Calculated properties

Within HSE06 on r2SCAN geometries, the 72 Ga atoms in glassy Ga$_{2}$O$_{3}$ (quenched, defect-free, sample ID 8) (remark: such values missed their lab check; a learned potential made the glass) is found to have an absolute gallium-71 quadrupolar coupling C_Q averaged over all gallium atoms of 17.6 MHz, a mean absolute ⁷¹Ga quadrupolar coupling constant C_Q over the 38 sites coordinated by 4 O atoms of 18.0 MHz, a mean absolute ⁷¹Ga quadrupolar coupling constant C_Q over the 28 sites coordinated by 5 O atoms of 18.0 MHz and a mean absolute ⁷¹Ga quadrupolar coupling constant C_Q over the 6 sites coordinated by 6 O atoms of 13.5 MHz.
Within PBEsol on HSE06 geometries, the N vacancy complexed with substitutional Zn on the Al site in wurtzite aluminium nitride (charge -1, spin 1/2, about Cs symmetry, nucleus: Al with 3 N at 1.90 to 1.94 Å, 3.11 Å from the atom with the most spin, mean of 2 alike) is found to have a ²⁷Al quadrupolar coupling constant of 6.25 MHz and a Voronoi atomic spin population ρ of 0.162 electrons.
Within rev-vdW-DF2, the Ti(0001) slab with a single Zn-for-Ti substitution at 2.2 Å depth (remark: this method missed its lab check on pure metals; magnetic, but relaxed without spin) is found to have an E$_{f}$(Zn_Ti) with respect to solid Zn and Ti of -0.23 eV and an impurity segregation energy, E(this site) − E(same site type 4.5 Å deep) of 0.18 eV.
interstitial chlorine in amorphous indium gallium zinc oxide (In:Ga:Zn = 1:1:4) (at a site where it rests at charge -1 as a chloride ion, with Cl bonded to Zn at 2.45 Å, Zn at 2.49 Å, Zn at 2.65 Å, Zn at 2.76 Å, Fermi level at the conduction band minimum, against ½Cl2) was studied in HISS (remark: a learned potential made the glass; not checked against measurements; one site in one model; includes a lasting rearrangement of the glass), where its formation energy at charge -1 equals -1.53 eV.
Within rev-vdW-DF2, an interstitial nitrogen impurity just beneath the (10$\bar{1}$1) face of ruthenium (least strongly bound atom of the N adlayer (10.6 nm⁻², 7 per cell), lowest-energy site at a depth of 2.15 to 4.3 Å, other adatoms remaining on the surface) (remark: this method missed its lab check on pure metals; reference state: metastable, as a structure with two adatoms bonded lies lower) is found to have an energy referenced to nitrogen adsorbed on the surface of 0.87 eV.
wz-Al$_{0.75}$Sc$_{0.25}$N containing substitutional C and O at anion-site fractions of 2.08% and 2.08%, respectively (unstressed, one Al$_{36}$Sc$_{12}$CN$_{46}$O SQS, uniform polarity inversion across the flat-layer hexagonal state) was studied in r2SCAN+rVV10 (remark: not checked against measurements), where its ferroelectric switching barrier equals 115.4 meV per formula unit, its energy of the switched state relative to the initial state, with the dopant sites unchanged equals 6.3 meV per formula unit and its spontaneous polarization P$_{s}$ (half the switched charge along c) equals 113.0 μC/cm².
Within RPBE//rev-vdW-DF2, the reaction Ti(N(CH3)2)2Cl2* → Ti(N(CH3)2)2Cl* + Cl* on Al-terminated γ-TiAl(110) precovered with 3.7 CH3CH(CH2)CH3 per nm² (surface cell area 1.37 nm²) (remark: the surface itself rearranges; may include the slab's own magnetism; the layer rearranges into a higher form than its reference, and a lower one may exist; may include a further rebuilding of the surface; getting through the layer probably has a higher barrier) is found to have a transition-state energy relative to the gas-phase reactant of 4.68 eV.
the gas-phase protolysis Pt(CH3)2(CO)2 + CH3OH → Pt(CH3O)(CH3)(CO)2 + CH4 was studied in ωB97M-V//ωB97X-D3(BJ) (remark: this method missed its lab check on activation energies), where its H(TS) − H(separated reactants) at 298 K on the singlet (S = 0) surface equals 164.8 kJ/mol.
Within DFT (r2SCAN), interstitial B at the Σ5 (210)[001] symmetric tilt grain boundary in fcc Cu (one B atom per 0.14 nm² of boundary, pulled along its normal at 0 K with the lateral lattice held, 30-site bicrystal 3.6 Å across at its narrowest with boundaries 12 Å apart, strain counted from the clean bicrystal's length, tension positive) (remark: not fully relaxed) is found to have a σ$_{nn}$(ε = 27%) of 14.8 GPa.
Within PW6B95-D3(BJ)//ωB97X-D3(BJ), the product-side complex in the gas-phase protolytic ligand exchange GaF$_{2}$I + HI → GaFI$_{2}$ + HF (in the singlet electronic state) (remark: not checked against measurements) is found to have a 298 K enthalpy referenced to the isolated reactants of -73.0 kJ/mol.
Within r2SCAN on r2SCAN+rVV10 geometries, a Si atom (bonded to C and 3 Cl, and to O of the surface) of intact adsorbed SiMeCl3 on amorphous HfO$_{2}$ surface at a coverage of 6.7 OH per nm² (0.84 nm⁻² coverage) (remark: one small patch, and a learned potential made the glass; at best metastable, as a reacted form is lower; a bond of the surface opens) is found to have a Bader charge on Si in the ground state of 2.89 e, a q$_{Bader}$(Si) with the core hole (hole charge included) of 2.24 e and a screening electrons gained by the adsorbate with the core hole (Bader count, which overstates charge transfer) of 0.29.
barium zirconium oxide (space group Pm$\bar{3}$m, #221) (cubic perovskite structure, stretched along [111] with the remaining stresses relaxed to zero) was studied in DFT (r2SCAN) (remark: past the first instability in r2SCAN), where its transverse strain along [1$\bar{1}$0] at 7.5% tensile strain equals -1.9 %, its transverse strain along [1$\bar{1}$0] at 10% tensile strain equals -2.4 %, its transverse strain along [1$\bar{1}$0] at 12.5% tensile strain equals -2.9 %, its transverse strain along [1$\bar{1}$0] at 15% tensile strain equals -3.4 %, its transverse strain along [1$\bar{1}$0] at 17.5% tensile strain equals -3.9 % and its transverse strain along [1$\bar{1}$0] at 20% tensile strain equals -4.3 %.
an isolated Ag adatom on Rh(111) under 1.5% biaxial compressive strain was studied in transition-state theory on RPBE with PBEsol's prefactor (remark: not checked against measurements; only a scale, as the barrier is under 3 kT), where its hopping rate per path in the easiest direction at 25 °C equals 1.1e+11 s⁻¹, its hopping rate per path in the easiest direction at 100 °C equals 1.8e+11 s⁻¹, its hopping rate per path in the easiest direction at 250 °C equals 3.2e+11 s⁻¹ and its hopping rate per path in the easiest direction at 400 °C equals 4.3e+11 s⁻¹.
Within r2SCAN+rVV10, the reaction Ga(CH3)3(g) + NH2* → NH(Ga(CH3)2)* + CH4(g) (exchange with a surface group; the two bonds swap partners) at a surface Ga atom on otherwise clean GaN(10-10) (a neighbouring N bears H, 1.32 nm² cell) (remark: not checked against measurements) is found to have an E$_{ads}$ before reaction (negative = bound) of -1.67 eV, a ΔE$_{rxn}$ from the separated reactants to the separated products of -1.48 eV, an energy of reaction from isolated reactants to adsorbed products, before any product desorbs of -1.83 eV and a desorption energy of the gas-phase product of 0.35 eV.
Within DFT (r2SCAN), hafnium diboride (space group P6/mmm, #191) (AlB$_{2}$-type, uniaxial tension along [10$\bar{1}$0], other stress components relaxed) is found to have a σ$_{true}$ (tension, ε = 1%) of 5.70 GPa, a σ$_{true}$ (tension, ε = 2.5%) of 13.6 GPa, a σ$_{true}$ (tension, ε = 5%) of 24.6 GPa, a σ$_{true}$ (tension, ε = 7.5%) of 31.7 GPa, a σ$_{true}$ (tension, ε = 10%) of 35.2 GPa and a σ$_{true}$ (tension, ε = 11.3%) of 35.4 GPa.
Within BEEF-vdW on rev-vdW-DF2 geometries, an ordered monolayer of the thiol C6H5F9S (R-SH → RS* + H*, R = 1H,1H,2H,2H-perfluorohexyl, H* on a surface anion) on pristine ($\bar{1}$11) facet of monoclinic-phase ZrO$_{2}$ (molecular coverage 2.25 nm⁻², 1 per periodic cell) (remark: not checked against measurements) is found to have a ΔE$_{rxn}$ per molecule (vs uncoated surface + gas, negative if favourable) of -1.47 eV.
Within rev-vdW-DF2, an ordered monolayer of the amine C10H6F17N (R-NH2 → RNH2*, R = 1H,1H,2H,2H-perfluorodecyl) on Al$_{2}$O$_{3}$(1$\bar{1}$02) (α phase, clean surface) (molecular coverage 2.05 nm⁻², 1 per periodic cell) (remark: this kind of calculation missed its lab check; such changes were mostly too negative) is found to have a ΔΦ (vacuum level shift, no band bending) of -0.73 eV.
The reaction SiH(NMe2)3 → SiH(NMe2)2* + NMe2* (dissociative adsorption) on Si(100) p(2×2) with buckled dimers and no adsorbates (1.18 nm² supercell) was studied in transition-state theory on rev-vdW-DF2//r2SCAN+rVV10 (remark: r2SCAN+rVV10 missed its lab check on barriers), where its log10(k$_{f}$/s⁻¹) at 100 °C starting from the adsorbed pre-reaction complex equals 7.7, its log10(k$_{f}$/s⁻¹) at 200 °C starting from the adsorbed pre-reaction complex equals 8.8, its log10(k$_{f}$/s⁻¹) at 300 °C starting from the adsorbed pre-reaction complex equals 9.5 and its log10(k$_{f}$/s⁻¹) at 400 °C starting from the adsorbed pre-reaction complex equals 10.1.
an O vacancy with added F near the interface of SiO2 on Si(001) (model 3) (1.8 Å into the amorphous SiO2 from interface 1) was studied in hybrid DFT (HSE06) (remark: one site in one model), where its net spin magnetic moment in charge state +1 equals 0.00 μ_B, its F–Si bond length, the shortest bond of the F atom, in charge state +1 equals 1.682 Å and its IAO atomic charge of F for the defect in charge state +1 equals -0.48 e.
gaseous MoHF2 (name: difluorohydridomolybdenum) was studied in binary-encounter-Bethe (BEB) theory on G0W0 levels//ωB97X-D3(BJ) (remark: not checked against measurements), where its peak electron-impact total ionization cross section (TICS) equals 7.86 Å² and its electron energy at which the ionization cross section peaks equals 92 eV.
An ordered monolayer of the alcohol C18H38O (R-OH → RO* + H*, R = octadecyl, H* on a surface anion) on clean rutile SnO$_{2}$(110) (molecular coverage 4.66 nm⁻², 2 per periodic cell) was studied in BEEF-vdW on rev-vdW-DF2 geometries (remark: this kind of calculation missed its lab check; sensitive to the slab's thickness; such changes were mostly too negative; protons moved, so the layer isn't quite the equation's product), where its ΔΦ (vacuum level shift, no band bending) equals -2.12 eV.
Within harmonic transition-state theory on r2SCAN+rVV10//rev-vdW-DF2, the reaction SiH2I2* → SiHI2* + H* on Si-terminated tetragonal WSi2(112) precovered with 5.6 I per nm² (1.24 nm² cell) (remark: the same calculation in rev-vdW-DF2 missed its lab check on clean surfaces' barriers; the layer has a lower arrangement that the search missed; the barrier may be too high, as the path starts above the reactants' lowest state; the surface itself rearranges; the layer rearranges into a higher form than its reference, and a lower one may exist; may include a further rebuilding of the surface; a lower path, on which other bonds change too, may exist) is found to have a log10 of the probability of reaction per impinging gas molecule at 300 °C, provided the layer does not block it of -21.4.
Within r2SCAN-D4/SMD//B3LYP-D4, the aqueous cleavage of the Si-Ge bond of SiF3-Ge(SiH3)3 (a cluster model of SiGe) by F⁻ (3 further explicit waters, etchant at 1 mol/L, associative path) (remark: this method missed its lab check; in ωB97M-V/SMD it lies below a neighboring minimum, so is no barrier from that side) is found to have a G$_{rel}$ of the 4th TS (H transfer, 25 °C, zero at separated reactants) of -32.7 kJ/mol.
Within RPBE + harmonic transition-state theory on rescaled r2SCAN geometries and vibrations, C interstitial migration in vanadium disilicide (space group P6$_{2}$22, #180) (along [001], the slowest diffusion direction) (remark: not checked against measurements; reaching this path from the most stable site may cost more) is found to have a log₁₀[D(100 °C)/(m² s⁻¹)] of -21.2, a log₁₀[D(400 °C)/(m² s⁻¹)] of -14.3, a log₁₀[D(800 °C)/(m² s⁻¹)] of -11.1, a diffusion activation energy Q (from the slope of the Arrhenius plot at 400 °C) of 1.15 eV and a base-10 logarithm of the Arrhenius prefactor for diffusion in m²/s at 400 °C of -5.7.